DFT results

Cs2Pb2Cl3Br3 (space group Pmmm), +2.4% strain applied along the [010] axis; PBEsol; harmonic mean of the directional hole effective masses 0.160 m_e; strain energy 2.988 meV per atom; tension-positive uniaxial stress 1.095 GPa
La2CdSnO6 (space group P2_1/c); PBEsol (remark: doubtful); harmonic mean of the directional hole effective masses 1.032 m_e
MgMnF4 (space group P4/mmm); PBE (remark: doubtful); harmonic mean of the directional hole effective masses 5.332 m_e
FeGa3 (space group P42/mnm), +1.2% biaxial strain in the (001) plane; r2SCAN (remark: doubtful); harmonic mean of the directional hole effective masses 1.190 m_e
Cd3Al2SiO8 (space group Cm); PBE (remark: doubtful); harmonic mean of the directional hole effective masses 3.732 m_e
Zr2GeSiO8 (space group I-4); r2SCAN (remark: doubtful); harmonic mean of the directional hole effective masses 1.545 m_e
cubic SrSnO3 (space group Pm-3m), -2% uniaxial strain along [111]; LDA; harmonic mean of the directional hole effective masses 1.013 m_e
Mg3B2O6 (space group Pnnm); PBEsol; harmonic mean of the directional hole effective masses 3.304 m_e